Relaxed structures from a DFT study of a C vacancy near the interface of SiO2 on 4H-SiC(1-100)

They can include metastable forms and reference structures, such as a clean host or a free molecule. Learned potentials proposed many of the starting structures, and made any amorphous part.

A periodic cell (C79H4O69Si112, charge -4), relaxed in r2SCAN:
264
Lattice="12.3112 0 0 0 10.0772 0 -0.1149 0.7693 25.09" pbc="T T T"
Si 4.473 5.297 0.222
Si 7.552 5.277 0.194
C 1.403 7.193 0.228
C 4.521 7.194 0.231
H 2.979 10.029 0.195
Si 10.65 5.167 0.326
Si 1.406 5.304 0.314
C 10.58 7.058 0.3
C 7.572 7.054 0.404
Si 6.028 2.706 1.15
Si 2.959 2.796 1.141
C 6.004 4.578 1.063
C 9.083 4.559 1.134
Si 6.102 7.74 1.143
Si 12.155 7.768 1.128
Si 9.108 2.721 1.226
Si 12.213 2.671 1.164
C 12.218 4.561 1.166
C 2.954 4.687 1.202
Si 9.036 7.732 1.162
Si 2.976 7.769 1.153
C 2.968 9.64 1.222
C 6.09 9.651 1.217
C 9.118 9.656 1.206
C 12.154 9.65 1.194
C 1.45 2.102 2.036
C 4.478 2.111 2.025
Si 1.419 0.204 2.05
Si 4.523 0.207 2.053
Si 7.594 0.197 2.114
Si 10.64 0.192 2.106
C 7.564 2.099 2.084
C 10.669 2.093 2.079
Si 6.034 5.242 2.891
Si 9.103 5.243 2.91
Si 12.2 5.218 2.946
C 12.19 7.119 2.915
C 2.962 7.151 2.946
Si 2.967 5.264 2.968
C 6.017 7.134 2.962
C 9.131 7.133 2.969
Si 1.437 2.723 3.828
Si 4.497 2.725 3.817
Si 7.582 2.724 3.84
Si 10.669 2.72 3.84
C 4.506 4.614 3.831
C 7.573 4.609 3.815
C 10.653 4.606 3.823
Si 7.579 7.739 3.838
Si 10.657 7.744 3.836
Si 1.421 7.759 3.827
C 1.423 9.65 3.831
C 4.513 9.655 3.839
C 1.431 4.612 3.852
Si 4.502 7.763 3.851
C 7.597 9.636 3.874
C 10.666 9.636 3.865
Si 2.972 0.197 4.722
Si 6.053 0.196 4.732
Si 12.205 0.199 4.735
C 2.968 2.098 4.717
C 6.041 2.094 4.709
C 9.131 2.091 4.729
C 12.209 2.096 4.717
Si 9.135 0.191 4.751
Si 1.43 5.242 5.635
Si 4.51 5.244 5.616
Si 7.59 5.239 5.602
Si 10.669 5.241 5.604
C 1.432 7.136 5.615
C 4.497 7.139 5.641
C 7.59 7.13 5.62
C 10.673 7.13 5.606
Si 2.969 2.73 6.494
Si 6.057 2.716 6.481
Si 9.15 2.713 6.506
Si 12.21 2.724 6.496
C 2.978 4.62 6.527
C 6.051 4.604 6.487
C 9.139 4.602 6.492
C 12.197 4.608 6.506
Si 9.14 7.747 6.508
Si 6.054 7.752 6.514
Si 12.202 7.753 6.51
C 2.979 9.646 6.498
C 6.065 9.643 6.505
C 9.154 9.639 6.519
C 12.221 9.645 6.502
Si 2.955 7.755 6.553
C 4.519 2.093 7.349
C 1.43 2.108 7.362
C 7.603 2.085 7.366
C 10.691 2.088 7.406
Si 1.447 10.297 7.383
Si 4.522 10.27 7.382
Si 7.615 10.265 7.391
Si 10.7 10.264 7.419
Si 2.966 5.245 8.338
Si 6.059 5.235 8.264
Si 9.161 5.234 8.281
Si 12.208 5.242 8.302
C 6.065 7.127 8.286
C 9.148 7.125 8.273
C 12.19 7.125 8.251
C 2.948 7.138 8.362
Si 4.533 2.721 9.109
Si 7.619 2.707 9.139
C 7.604 4.594 9.109
C 4.549 9.629 9.147
C 1.468 9.708 9.129
Si 1.424 2.711 9.155
Si 10.712 2.711 9.203
C 1.419 4.587 9.18
C 4.547 4.609 9.196
C 10.679 4.591 9.215
Si 4.53 7.741 9.205
Si 7.624 7.741 9.175
Si 10.692 7.722 9.223
Si 1.341 7.824 9.245
C 7.639 9.631 9.159
C 10.731 9.627 9.188
C 2.999 2.07 9.943
C 6.063 2.074 9.97
C 9.152 2.062 10.029
Si 3.018 10.246 10.04
Si 6.093 10.263 10.013
C 12.245 2.099 10.13
Si -0.032 10.269 10.115
Si 9.199 10.252 10.054
Si 7.621 5.229 10.86
Si 1.348 5.246 10.991
Si 4.582 5.241 11.017
Si 10.698 5.252 11.035
C 4.576 7.133 10.992
C 7.651 7.121 10.959
C 10.717 7.092 10.962
Si 0.621 7.55 11.518
Si 2.995 2.722 11.647
Si 6.046 2.683 11.722
Si 9.202 2.648 11.807
C 9.098 4.525 11.774
C 2.989 4.601 11.785
C 3.119 9.637 11.833
C 9.235 9.648 11.831
C 6.143 9.674 11.779
C 6.178 4.553 11.872
Si 3 7.749 11.946
Si 6.14 7.796 11.859
Si 9.236 7.768 11.855
C 0.078 9.579 11.851
Si -0.053 2.705 11.976
C 12.178 4.546 12
C 4.511 2.117 12.603
C 7.584 2.096 12.63
C 1.602 2.039 12.709
C 10.709 1.98 12.726
Si 1.588 10.214 12.713
Si 10.838 10.17 12.745
Si 4.611 10.314 12.666
Si 7.674 10.304 12.666
O 0.105 7.102 13.117
O 8.69 4.915 13.155
O 3.426 6.921 13.373
Si 7.148 4.428 13.516
Si 3.002 5.355 13.491
O 6.405 7.502 13.491
O 9.009 7.53 13.502
Si 0.105 5.555 13.574
H 10.638 2.343 13.761
O 7.297 2.815 13.893
O 2.138 2.514 14.014
Si 3.78 2.784 14.138
H 4.664 9.859 14.074
O 1.565 5.228 14.216
O 7.656 9.709 14.193
Si 7.708 8.077 14.325
O 1.816 9.695 14.263
O 10.9 9.746 14.347
O 4.017 4.402 14.357
O 11.415 5.297 14.841
O 6.684 5.116 14.868
O 4.296 2.086 15.485
Si 1.872 9.004 15.719
O 2.876 7.728 15.903
O 7.747 7.808 15.927
Si 11.282 9.391 15.873
O 0.344 8.537 16.022
O 11.151 3.156 16.348
Si 11.434 4.759 16.355
Si 6.212 5.175 16.4
O 5.213 6.444 16.487
O 10.091 8.605 16.601
O 11.54 0.652 16.749
O 2.39 10.112 16.808
Si 4.296 2.857 16.902
Si 4.144 7.56 16.923
O 5.58 3.806 16.99
O 3.049 3.881 17.031
O 0.554 4.963 17.137
O 4.759 9.085 17.082
O 7.561 5.242 17.242
O 10.247 5.446 17.191
Si 8.621 8.345 17.22
Si 11.78 2.082 17.384
O 1.029 2.436 17.638
Si 1.639 3.935 17.787
Si 3.716 10.173 17.761
O 4.266 1.618 17.945
O 7.981 9.678 17.912
Si 8.889 5.545 18.064
O 3.592 7.146 18.386
O 8.751 7.156 18.353
O 11.125 2.265 18.849
O 8.955 4.417 19.234
O 3.401 9.629 19.247
O 1.98 4.303 19.322
O 9.852 9.842 19.542
Si 8.243 10.212 19.466
O 8.077 1.799 19.7
Si 3.767 8.092 19.72
O -0.013 8.39 19.982
Si 8.656 3.229 20.34
O 5.244 7.998 20.257
O 7.259 9.39 20.424
Si 11.405 2.238 20.451
Si 11.084 9.387 20.498
O 2.53 7.633 20.666
Si 1.335 4.428 20.799
O 11.784 0.73 20.91
O 0.266 3.229 20.939
O 0.616 5.881 20.881
Si 0.953 7.475 20.957
O 10.03 2.782 21.086
O 6.922 6.468 21.225
Si 6.58 8.113 21.388
O 7.818 4.013 21.499
O 10.4 8.552 21.641
O 2.489 4.194 21.939
Si 7.828 5.523 22.181
O 9.326 6.21 22.254
O 0.675 7.961 22.474
O 7.921 8.365 22.499
O 5.471 8.246 22.633
Si 9.402 7.813 22.654
O 2.922 9.015 23.193
Si 2.717 4.54 23.508
Si 1.381 8.814 23.642
O 7.35 5.421 23.741
Si 4.474 8.889 23.67
O 0.695 10.313 23.691
O 4.051 5.448 23.791
O 4.928 10.475 23.767
O 7.585 0.866 23.898
O 10.422 0.872 23.885
O 1.406 5.429 23.898
H 10.635 5.475 24.024
O 10.285 8.172 23.993
Si 11.905 1.047 24.571
Si 6.117 1.084 24.607
Si 9.002 1.188 24.632
O 2.803 3.281 24.575
O 5.897 2.702 24.777
O 12.145 2.668 24.77
O 9.015 2.816 24.827

A periodic cell (C79H4O69Si112, charge -3, net moment 1 μB), relaxed in r2SCAN:
264
Lattice="12.3112 0 0 0 10.0772 0 -0.1149 0.7693 25.09" pbc="T T T"
Si 7.634 5.166 0.196
Si 4.539 5.277 0.182
C 7.772 7.071 0.205
C 1.499 7.184 0.242
C 4.617 7.192 0.156
H 3.044 10.03 0.179
Si 1.487 5.292 0.324
Si 10.758 5.143 0.361
C 10.753 7.035 0.377
C 6.086 4.575 1.049
Si 6.106 2.69 1.145
Si 3.036 2.78 1.131
C 9.161 4.54 1.128
Si 3.066 7.763 1.147
Si 6.176 7.771 1.067
Si 12.304 2.649 1.169
Si 9.194 2.696 1.234
C -0.002 4.536 1.175
C 3.044 4.676 1.182
Si 9.224 7.757 1.21
Si 12.289 7.76 1.201
C 3.053 9.63 1.201
C 12.243 9.638 1.198
C 6.178 9.655 1.163
C 9.202 9.653 1.184
Si 4.601 0.202 2.038
C 1.537 2.086 2.028
C 4.562 2.101 2
Si 1.51 0.193 2.06
Si 7.674 0.189 2.106
Si 10.733 0.185 2.114
C 7.643 2.086 2.068
C 10.75 2.081 2.072
C 6.162 7.117 2.85
Si 6.12 5.218 2.888
Si 9.19 5.214 2.93
C 3.063 7.137 2.919
C 9.218 7.109 2.949
C 12.295 7.101 2.946
Si 3.054 5.249 2.96
Si 12.291 5.201 2.964
Si 1.521 2.705 3.83
Si 4.578 2.71 3.81
Si 7.66 2.707 3.843
Si 10.75 2.704 3.848
C 1.52 4.595 3.839
C 4.596 4.6 3.801
C 7.653 4.595 3.802
C 10.733 4.591 3.816
Si 7.675 7.735 3.83
Si 4.614 7.752 3.8
C 1.508 9.633 3.824
C 4.605 9.641 3.804
Si 1.521 7.745 3.85
Si 10.758 7.731 3.863
C 7.677 9.625 3.85
C 10.743 9.621 3.858
Si -0.022 0.179 4.747
Si 3.055 0.179 4.721
Si 6.13 0.186 4.727
C 3.054 2.076 4.691
C 6.12 2.081 4.69
C 9.207 2.08 4.718
C 12.287 2.079 4.704
Si 9.212 0.181 4.755
Si 1.512 5.227 5.635
Si 4.591 5.232 5.597
Si 7.665 5.23 5.605
Si 10.746 5.231 5.616
C 1.52 7.118 5.609
C 4.611 7.126 5.563
C 7.678 7.12 5.593
C 10.758 7.118 5.619
Si -0.025 2.71 6.496
Si 3.04 2.705 6.481
Si 6.124 2.707 6.476
Si 9.217 2.709 6.51
C 3.061 4.59 6.482
C 6.125 4.594 6.465
C 9.208 4.597 6.484
C 12.27 4.596 6.49
Si 3.06 7.734 6.518
Si 6.137 7.745 6.493
Si 9.222 7.742 6.518
C -0.027 9.624 6.501
C 3.053 9.626 6.478
C 6.136 9.634 6.484
C 9.218 9.634 6.512
Si -0.005 7.735 6.564
C 1.501 2.069 7.332
C 4.59 2.077 7.324
C 7.667 2.083 7.355
C 10.755 2.088 7.395
Si 1.509 10.25 7.405
Si 4.584 10.256 7.376
Si 7.674 10.264 7.391
Si 10.765 10.262 7.422
C 3.082 7.104 8.248
C 6.152 7.126 8.248
Si -0.028 5.242 8.303
Si 3.042 5.233 8.291
Si 6.116 5.237 8.252
Si 9.22 5.239 8.285
C -0.004 7.115 8.319
C 9.226 7.13 8.283
Si 1.486 2.698 9.123
Si 4.583 2.718 9.09
Si 7.663 2.714 9.138
C 1.492 4.548 9.113
C 7.656 4.602 9.099
C 4.589 9.617 9.127
C 1.5 9.66 9.148
Si 10.763 2.723 9.201
C 4.607 4.596 9.163
C 10.731 4.606 9.21
Si 4.595 7.72 9.172
Si 10.784 7.739 9.227
Si 7.682 7.75 9.17
C 7.679 9.639 9.154
C 10.763 9.637 9.187
Si 1.601 7.695 9.435
C 3.053 2.062 9.902
C 6.107 2.074 9.959
C 9.196 2.082 10.022
Si 3.038 10.236 10.02
Si 6.114 10.263 10.005
C -0.019 2.103 10.104
Si -0.004 10.265 10.102
Si 9.226 10.272 10.058
Si 7.639 5.255 10.851
Si 1.454 5.374 10.866
C 4.636 7.122 10.935
Si 4.614 5.26 10.987
Si 10.734 5.285 11.031
C 7.679 7.149 10.955
C 10.753 7.16 11.017
Si 3.012 2.735 11.593
Si 2.763 7.721 11.622
Si 6.049 2.69 11.713
C 3.015 4.595 11.726
Si 9.206 2.698 11.796
C 9.116 4.572 11.764
Si 0.23 7.743 11.816
Si 6.117 7.799 11.828
C 3.059 9.633 11.792
C 6.124 9.682 11.773
C 9.217 9.698 11.848
Si -0.023 2.779 11.921
C 6.198 4.561 11.854
C 12.237 4.636 11.933
Si 9.219 7.814 11.878
C -0.031 9.668 11.901
C 1.597 2.083 12.648
C 4.506 2.115 12.588
C 7.592 2.122 12.627
Si 4.556 10.288 12.643
C 10.717 2.096 12.721
Si 1.559 10.26 12.663
Si 7.637 10.332 12.665
Si 10.771 10.303 12.779
O 3.241 6.971 13.148
O 8.692 4.951 13.15
Si 2.952 5.403 13.393
O 12.102 7.117 13.353
Si 7.146 4.453 13.497
O 6.369 7.498 13.472
O 8.975 7.572 13.523
Si 0.054 5.536 13.58
H 10.65 2.508 13.736
O 7.308 2.845 13.889
O 2.106 2.557 13.956
Si 3.743 2.839 14.085
H 4.615 9.844 14.056
O 1.536 5.279 14.181
O 7.602 9.73 14.196
O 1.7 9.779 14.228
O 3.967 4.464 14.317
Si 7.647 8.099 14.311
O 10.806 9.861 14.386
O 11.378 5.058 14.803
O 6.655 5.121 14.864
O 4.183 2.128 15.463
Si 1.757 9.018 15.624
O 2.798 7.763 15.726
O 7.647 7.82 15.925
Si 11.19 9.412 15.878
O 0.243 8.531 15.979
Si 11.327 4.679 16.348
Si 6.105 5.17 16.363
O 11.003 3.092 16.483
O 5.087 6.431 16.47
O 9.97 8.667 16.623
O 11.502 0.599 16.845
Si 3.989 7.548 16.8
O 2.275 10.099 16.752
Si 4.185 2.865 16.886
O 5.474 3.809 16.976
O 2.947 3.885 17.108
O 10.121 5.451 17.097
O 4.633 9.043 17.093
O 0.425 4.93 17.162
Si 8.507 8.349 17.215
O 7.407 5.269 17.283
Si 11.696 2.029 17.474
O 0.936 2.422 17.726
Si 3.588 10.171 17.695
Si 1.521 3.933 17.831
O 4.169 1.595 17.913
Si 8.792 5.541 18.003
O 7.784 9.64 17.962
O 3.253 7.128 18.201
O 8.667 7.15 18.346
O 11.042 2.158 18.95
O 8.891 4.376 19.162
O 3.205 9.622 19.186
O 1.802 4.332 19.379
Si 3.345 8.039 19.533
Si 8.025 10.206 19.488
O 9.601 9.812 19.627
O 7.891 1.792 19.781
O 4.824 7.786 20.134
Si 8.561 3.257 20.315
O 11.711 8.179 20.345
Si 11.282 2.176 20.545
O 2.102 7.629 20.464
O 7.023 9.322 20.474
Si 10.683 9.389 20.746
Si 1.209 4.352 20.876
O 0.193 3.103 21.044
O 11.544 0.656 21.06
O 9.9 2.796 21.112
O 0.402 5.757 21.06
Si 0.63 7.365 21.067
Si 6.112 8.074 21.062
O 6.934 6.679 21.235
O 7.777 4.182 21.437
O 2.443 4.157 21.944
O 9.687 8.975 21.94
Si 7.804 5.653 22.162
O 9.247 6.43 22.331
O 5.486 8.342 22.522
O 0.633 7.914 22.572
Si 9.385 7.891 23.069
O 2.943 8.973 23.119
Si 2.747 4.517 23.498
Si 4.481 8.928 23.626
O 4.101 5.426 23.749
O 7.321 5.476 23.709
Si 1.414 8.796 23.662
O 0.773 10.309 23.688
O 4.981 10.493 23.735
O 7.656 0.896 23.861
O 10.5 0.869 23.893
O 1.462 5.432 23.902
O 8.004 8.235 23.892
H 10.698 5.505 24.036
O 10.661 8.122 24.043
Si 11.988 1.037 24.581
Si 6.182 1.114 24.569
Si 9.078 1.203 24.616
O 2.864 3.264 24.561
O 5.97 2.725 24.745
O -0.09 2.657 24.767
O 9.085 2.827 24.814

A periodic cell (C79H4O69Si112, charge -3, net moment 1 μB), relaxed in r2SCAN:
264
Lattice="12.3112 0 0 0 10.0772 0 -0.1149 0.7693 25.09" pbc="T T T"
Si 4.488 5.276 0.217
Si 7.567 5.257 0.192
C 1.416 7.171 0.23
C 4.538 7.172 0.23
H 2.988 10.006 0.2
Si 10.666 5.146 0.319
Si 1.419 5.282 0.31
C 10.596 7.036 0.299
C 7.594 7.033 0.415
Si 6.044 2.684 1.144
Si 2.972 2.774 1.134
C 9.1 4.537 1.131
C 6.019 4.556 1.06
Si 6.119 7.72 1.14
Si 12.17 7.746 1.13
Si 12.228 2.649 1.165
Si 9.125 2.7 1.225
C 12.232 4.539 1.166
C 2.968 4.664 1.199
Si 2.99 7.745 1.152
Si 9.059 7.712 1.168
C 2.981 9.615 1.227
C 6.104 9.63 1.218
C 9.136 9.634 1.211
C 12.169 9.628 1.2
C 1.464 2.078 2.038
C 4.491 2.087 2.02
Si 1.433 0.179 2.054
Si 4.537 0.185 2.051
Si 7.61 0.176 2.111
Si 10.657 0.169 2.112
C 7.58 2.077 2.081
C 10.684 2.071 2.084
Si 6.051 5.22 2.881
Si 9.123 5.221 2.905
Si 12.216 5.195 2.943
C 2.977 7.126 2.95
C 12.208 7.095 2.922
Si 2.982 5.239 2.962
C 6.037 7.112 2.961
C 9.16 7.11 2.982
Si 1.452 2.695 3.826
Si 4.51 2.699 3.807
Si 7.597 2.703 3.832
Si 10.685 2.697 3.841
C 4.523 4.587 3.821
C 7.59 4.588 3.808
C 10.669 4.584 3.826
Si 1.436 7.732 3.835
Si 4.521 7.738 3.842
Si 7.602 7.718 3.829
C 1.436 9.622 3.841
C 4.526 9.63 3.842
C 1.445 4.586 3.851
Si 10.687 7.72 3.856
C 7.614 9.614 3.873
C 10.685 9.612 3.878
Si 2.983 0.167 4.726
Si 6.067 0.175 4.723
Si 9.15 0.171 4.749
Si 12.223 0.168 4.748
C 2.982 2.065 4.713
C 6.057 2.071 4.701
C 9.145 2.071 4.729
C 12.223 2.068 4.725
Si 1.447 5.213 5.628
Si 4.528 5.216 5.596
Si 7.609 5.219 5.586
Si 10.689 5.217 5.602
C 1.451 7.106 5.633
C 4.522 7.111 5.631
C 7.62 7.11 5.614
C 10.716 7.107 5.65
Si 2.982 2.687 6.482
Si 6.071 2.696 6.464
Si 9.16 2.697 6.498
Si 12.226 2.692 6.496
C 2.996 4.576 6.505
C 6.07 4.583 6.472
C 9.153 4.585 6.49
C 12.212 4.583 6.508
Si 2.984 7.718 6.548
Si 6.082 7.733 6.488
Si 9.164 7.731 6.505
C 2.99 9.61 6.512
C 6.081 9.623 6.5
C 9.166 9.622 6.525
C 12.232 9.61 6.53
Si 12.254 7.721 6.582
C 4.538 2.067 7.336
C 1.442 2.043 7.365
C 7.614 2.072 7.363
C 10.699 2.075 7.41
Si 1.454 10.221 7.423
Si 4.537 10.245 7.372
Si 7.623 10.254 7.385
Si 10.707 10.251 7.419
Si 6.078 5.222 8.236
Si 2.999 5.212 8.292
Si 9.167 5.224 8.266
Si 12.221 5.228 8.292
C 3.014 7.088 8.333
C 6.116 7.113 8.256
C 9.173 7.116 8.283
C -0.033 7.104 8.392
Si 1.436 2.675 9.123
Si 4.55 2.707 9.082
Si 7.621 2.704 9.126
C 1.433 4.533 9.114
C 7.612 4.593 9.104
C 4.556 9.61 9.142
Si 10.709 2.706 9.195
C 4.57 4.588 9.171
C 10.679 4.592 9.216
Si 4.589 7.716 9.153
Si 7.641 7.744 9.164
Si 10.707 7.731 9.197
C 1.465 9.625 9.211
C 7.641 9.629 9.164
C 10.72 9.627 9.202
Si 1.584 7.689 9.553
C 3.012 2.062 9.91
C 6.069 2.069 9.963
C 9.152 2.071 10.031
Si 3.018 10.252 10.022
Si 6.088 10.261 10.009
C 12.248 2.094 10.125
Si 9.183 10.265 10.061
Si 12.262 10.269 10.105
Si 1.375 5.248 10.848
Si 7.606 5.242 10.846
C 4.702 7.115 10.946
Si 4.605 5.234 10.974
Si 10.664 5.249 11.014
C 7.648 7.14 10.957
C 10.617 7.136 11.001
Si 3.077 7.813 11.519
Si 2.985 2.724 11.596
Si 6.033 2.692 11.705
C 2.963 4.613 11.695
Si 12.219 7.765 11.693
Si 9.171 2.68 11.797
C 9.077 4.553 11.768
C 3.076 9.655 11.813
C 6.109 9.69 11.787
Si 12.253 2.75 11.939
C 6.172 4.559 11.859
C 12.191 4.627 11.935
Si 6.153 7.813 11.857
Si 9.134 7.816 11.886
C -0.043 9.642 11.91
C 9.192 9.693 11.86
C 4.485 2.145 12.58
C 7.564 2.12 12.634
C 1.581 2.069 12.67
C 10.687 2.08 12.736
Si 1.562 10.232 12.717
Si 4.568 10.329 12.678
Si 7.621 10.335 12.685
Si 10.742 10.285 12.812
O 2.932 7.014 12.995
O 8.672 4.947 13.143
O -0.028 7.122 13.215
Si 2.88 5.413 13.35
Si 7.129 4.453 13.512
O 6.366 7.516 13.497
O 8.957 7.565 13.524
Si 0.043 5.532 13.578
H 10.619 2.482 13.756
O 7.282 2.844 13.889
O 2.113 2.568 13.961
Si 3.751 2.891 14.086
H 4.624 9.891 14.089
O 3.958 4.535 14.236
O 1.509 5.244 14.186
O 7.599 9.735 14.209
O 1.779 9.748 14.26
Si 7.653 8.105 14.358
O 10.848 9.823 14.389
O 11.355 5.2 14.81
O 6.661 5.133 14.863
O 4.278 2.207 15.429
Si 1.856 9.009 15.696
O 2.895 7.746 15.807
O 7.711 7.825 15.949
Si 11.263 9.396 15.899
O 0.326 8.529 15.973
O 11.114 3.111 16.365
Si 11.387 4.714 16.353
Si 6.199 5.206 16.402
O 5.206 6.48 16.46
O 10.073 8.582 16.59
O 11.544 0.617 16.814
O 2.361 10.094 16.806
Si 4.262 2.911 16.88
Si 4.131 7.595 16.883
O 3.015 3.932 17.001
O 5.549 3.851 16.995
O 4.743 9.12 17.035
O 0.511 4.952 17.11
O 7.544 5.261 17.242
O 10.21 5.433 17.164
Si 8.609 8.344 17.24
Si 11.777 2.065 17.413
O 1.03 2.436 17.61
Si 3.702 10.192 17.741
Si 1.611 3.945 17.774
O 4.227 1.647 17.886
O 7.984 9.684 17.92
Si 8.873 5.541 18.072
O 3.554 7.196 18.337
O 8.75 7.152 18.363
O 11.146 2.276 18.877
O 8.947 4.407 19.23
O 3.428 9.658 19.236
O 1.949 4.298 19.309
O 9.854 9.845 19.548
Si 8.244 10.212 19.479
O 8.075 1.795 19.706
Si 3.768 8.109 19.698
O -0.015 8.397 19.982
O 5.247 7.98 20.224
Si 8.652 3.224 20.348
O 7.257 9.382 20.425
Si 11.408 2.24 20.484
Si 11.082 9.387 20.51
O 2.53 7.652 20.641
Si 1.335 4.43 20.803
O 11.779 0.729 20.934
O 0.625 5.886 20.875
O 0.265 3.233 20.97
Si 0.957 7.481 20.95
O 10.025 2.784 21.099
O 6.925 6.456 21.213
Si 6.581 8.098 21.378
O 7.809 4.007 21.499
O 10.396 8.543 21.644
O 2.503 4.194 21.927
Si 7.827 5.516 22.178
O 9.327 6.198 22.253
O 0.683 7.955 22.471
O 7.917 8.348 22.498
O 5.463 8.225 22.611
Si 9.4 7.8 22.657
O 2.932 8.996 23.196
Si 2.731 4.523 23.5
Si 1.392 8.798 23.644
O 7.351 5.413 23.739
Si 4.485 8.868 23.666
O 0.713 10.298 23.699
O 4.065 5.428 23.788
O 4.946 10.451 23.767
O 7.603 0.841 23.903
O 10.439 0.848 23.888
O 1.418 5.411 23.894
H 10.653 5.455 24.018
O 10.29 8.155 23.996
Si 11.92 1.027 24.574
Si 6.134 1.062 24.605
Si 9.02 1.165 24.633
O 2.813 3.263 24.568
O 12.158 2.647 24.774
O 5.913 2.679 24.774
O 9.033 2.793 24.828
